{"compound": "La2PdPtY3", "space_group": "#2", "method": "vdW-DF-cx", "remark": "doubtful: it includes the strain energy of another functional's geometry", "La2Y3Pt2–La2Y3Pd2 mixing energy (C2/m endmembers as reference) [meV/atom]": -0.823}